Computed values

With HSE06 on r2SCAN geometries, we obtain for an O atom (bonded to 1 In, 1 Ga and 2 Zn; 3.58 Å from the defect) at interstitial H (charge -1; as H on metal; nearest metals In at 1.8 Å, Zn at 2.5 Å, Ga at 2.9 Å, In at 3.1 Å and Ga at 3.1 Å) in a-InGaZnO4 cooled at a rate of 3 × 10¹² K/s (remark: such values missed their lab check; a learned potential made the glass; usually not the lowest form at this charge; includes a lasting rearrangement of the glass) a ¹⁷O quadrupole coupling constant (C_Q) of -2.64 MHz.

Calculations on an O atom (bonded to 3 In and 1 Ga at 1.90 to 2.36 Å) in a-In–Ga–Zn–O with cation ratio In:Ga:Zn = 3:2:1 (melt-quench model no. 4, without defects) with r2SCAN with semicore states (remark: such values missed their lab check; a learned potential made the glass) yield a ¹⁷O quadrupole coupling constant (C_Q) of -1.98 MHz.

With HSE06 on r2SCAN geometries, we obtain for an O atom (bonded to 3 Ga; to 4 Ga without the defect; 2.45 Å from the defect) at an O vacancy (charge 0; the missing O was bonded to 3 Ga; nearest metals Ga at 1.4 Å, Ga at 1.6 Å, Ga at 2.0 Å, Ga at 2.8 Å and Zn at 3.1 Å) in amorphous Ga-Zn-O with Ga:Zn = 5:1 (remark: such values missed their lab check; a learned potential made the glass) a ¹⁷O quadrupole coupling constant (C_Q) of 4.82 MHz.

Calculations on an O atom (bonded to 1 Ga and 2 Zn; 3.73 Å from the defect) at interstitial H (charge +1; as a hydroxyl; nearest metals Zn at 2.4 Å, Ga at 2.4 Å, Zn at 2.6 Å, In at 2.7 Å and Ga at 3.3 Å) in a-In–Ga–Zn–O with cation ratio In:Ga:Zn = 1:1:4 with HSE06 on r2SCAN geometries (remark: such values missed their lab check; a learned potential made the glass; includes a lasting rearrangement of the glass) yield a ¹⁷O quadrupole coupling constant (C_Q) of 4.60 MHz.